LDA run on NbTaLi2O6 (R-3) (remark: without LO-TO splitting) finished: top zone-centre optical mode = 912 1/cm